First-principles data

Co4PtGa5 in P4/mmm
functional: DFT-r2SCAN
bulk resistivity times mean free path along the axis where the product is largest: 54.0 ×10⁻¹⁶ Ω m²

hexagonal Hf6RhIn2 in P-62m, no. 189
functional: DFT-r2SCAN
density of states at the Fermi energy: 0.96 per eV per atom

Ba2CuS3 in Immm
functional: r2SCAN+rVV10
light transmittance τv of a 10 nm layer: 75 %
hyperbolic spectral bandwidth Δ(ħω): 1.24 eV
mean interband ε″ (800–2500 nm): 0.19

orthorhombic Sc2HfIr3Ge3 in Amm2, no. 38
functional: DFT-r2SCAN
3d orbital population per Sc atom (occupied states): 1.9
DOS-weighted average of E − EF over occupied Sc 3d states: -2.49 eV
5d orbital population per Hf atom (occupied states): 3.0
DOS-weighted average of E − EF over occupied Hf 5d states: -3.01 eV
5d orbital population per Ir atom (occupied states): 8.0
DOS-weighted average of E − EF over occupied Ir 5d states: -3.28 eV

monoclinic CuMnCl5 in C2/c, no. 15
functional: r2SCAN+U+rVV10
formation enthalpy: -1.0 eV/atom

orthorhombic NiCu4Sn in Pmmn, no. 59, Sn-119 Moessbauer spectrometry
functional: DFT-r2SCAN
chemical isomer shift of tin relative to SnO2 or CaSnO3: 1.51 mm/s
electric quadrupole splitting at the tin nucleus: 0.53 mm/s
Vzz at the Sn nucleus: -6.21 ×10²¹ V/m²
EFG asymmetry (Sn): 0.40

RbVF3 in Pm-3m
functional: DFT-HSE06
calculated band gap: 4.2 eV

orthorhombic Na2SeO4 in Cmcm, no. 63
functional: DFT-r2SCAN
E(VB) − E(VB−1): 0.19 eV